Calculated properties

Compound	Symmetry	Functional	Hole mass (harmonic mean over directions) [m_e]	Shear modulus (Hill average) [GPa]	Young's modulus (Hill average) [GPa]	Highest zone-centre vibration of the computed cell [cm⁻¹]	Energy of mixing from Ag2In2GeO6 and Ag2Ga2GeO6 in the C2/m structure [meV/atom]	Poisson's ratio (Hill average)
Ag2InGaGeO6	C2	PBEsol	1.776	33.59	91.29	634.8	12.80	0.359